Simulation summary

- bare RuO2(110), full inhibitor layer of aniline (bound by aniline → C6H6N* + H*), 1.18 nm² cell, 1.7 molecules per nm²: r2SCAN+rVV10 (remark: another form of the layer is likelier) maximum opening diameter after the weakest-bound molecule is lost 6.6 Å, covered area fraction (van der Waals spheres) 0.63, diameter of the largest pinhole in the layer 4.3 Å, mean molecular height above the surface, measured to the topmost atom 3.6 Å
- (10-10) face of ruthenium with one copper atom incorporated substitutionally in its first atomic layer: BEEF-vdW on rescaled rev-vdW-DF2 geometries (remark: the same calculation in rev-vdW-DF2 missed its lab check on pure metals) formation energy of substitutional Cu on the Ru site (referenced to the elemental solids) -0.23 eV, solute segregation energy (zero at the corresponding site 4.6 Å deep, negative where this site is more stable) -1.05 eV
- wurtzite GaN doped with 16.7% La on the cation sites, (0001) film at 0% biaxial strain, one quasi-random Ga40La8N48 cell, single domain: DFT-r2SCAN (remark: not checked against measurements) e33 0.85 C/m², e31 -0.49 C/m², e15 -0.43 C/m², e31,f piezoelectric coefficient of a substrate-clamped film -0.79 C/m²
- gaseous Co(CO)(NO)(SMe2)⁺, doublet, cation of: carbonyl(dimethyl sulfide)(nitrosyl)cobalt: ωB97X-D3(BJ) Hirshfeld spin population on the nitrosyl ligand -0.84, Hirshfeld spin population on the dimethyl sulfide ligand 0.03
- amorphous Al2O3 with 7.2 OH/nm², reaction [C2H2N3]H* + MoCl5 → [C2H2N3]MoCl4* + HCl at a full inhibitor layer of 1,2,4-triazole (bound by triazole + OH* → C2H2N3* + H2O; 2.7 per nm²), 1.11 nm² cell, gas at 10 Pa: transition-state theory on r2SCAN+rVV10 (remark: not checked against measurements; one patch of a glass that a learned potential made; the slab has a lower form; with estimated vibrations) base-10 logarithm of the Arrhenius A factor for reaction from the adsorbed precursor state in s⁻¹ at 400 °C 13.2, log10(k/s⁻¹) from the adsorbed state at 400 °C -8.6
- bare Mo(110) surface, reaction Mo-[C3H7Si]* + MoO2Cl2 → Mo-MoOCl2(O[C3H7Si])* at a full inhibitor layer of trichloro(propyl)silane (bound by Si(nPr)Cl3 → SiC3H7* + 3 Cl*; 2.0 per nm²), 1.54 nm² cell: r2SCAN+rVV10 (remark: not checked against measurements; from a constrained structure, not a true saddle; the top may be a constrained point on the way into the layer) TS energy relative to separated reactants -0.51 eV
- reaction Ti(C6H6)2* → Ti(cyclo[CCHCHCHCHCH])(C6H6)* + H* on Si-terminated TiSi(210) (axes b < c < a): optB88-vdW//rev-vdW-DF2 (remark: the same calculation in rev-vdW-DF2 missed its lab check) ETS − EIS, with the adsorbed reactant as initial state 0.39 eV, energy of the activated complex relative to the reactant in the gas phase -0.72 eV
- 2-atom Al cluster on the bare TiN(100) surface, lowest form found, unreacted with the surface: r2SCAN+rVV10 (remark: this method missed its lab check) cluster binding energy per atom vs. separated adatoms on the surface (positive = bound) 0.40 eV, ΔE for detaching one adatom to infinite separation on the surface 0.80 eV, ΔE per atom relative to bulk metal 0.49 eV, per-atom atomisation energy of the adsorbed cluster into gas-phase atoms, leaving the clean slab 3.25 eV
- amorphous In-Ga mixed oxide with a molar In-to-Ga ratio of 1:1, H atom (neighbours Ga at 1.56 Å (which has 3 O), Ga at 2.08 Å (4 O); nearest O at 2.39 and 2.51 Å) at an O vacancy holding one H (charge +1; as H on metal; the missing O was bonded to 2 In and 2 Ga; nearest metals In at 2.2 Å, Ga at 2.4 Å, Ga at 2.4 Å, In at 2.8 Å and Ga at 3.4 Å): HSE06 on r2SCAN geometries (remark: such values missed their lab check, which had only other elements; a learned potential made the glass) ²H quadrupolar coupling constant (C_Q) 0.077 MHz, quadrupole asymmetry parameter η 0.21
- reaction H2* → 2 H* on Al/Sc-terminated Al3Sc(111) precovered with 13.8 N per nm², 1.16 nm² cell: r2SCAN+rVV10//rev-vdW-DF2 (remark: the same calculation in rev-vdW-DF2 missed its lab check on clean surfaces' barriers; the surface itself rearranges; counts from the reactant's rearranged layer; the layer is metastable) energy of the activated complex relative to the reactant in the gas phase 0.54 eV
- NiAl [Pm-3m], free-standing 1.49 nm diameter [111] nanowire, 74 atoms per repeat, as Al37Ni37: DFT-r2SCAN average bond length change upon relaxation from the ideal cut -0.8 %, maximum internuclear distance across the wire 13.8 Å
- the gas-phase reaction SnH2Me2 → SnHMe2 + H: a collision-limit estimate on PBE0-D3(BJ) (remark: not checked against measurements) log10(k∞,max/s⁻¹) at 200 °C -16.9, log10(k∞,max/s⁻¹) at 300 °C -11.0, log10(k∞,max/s⁻¹) at 400 °C -6.9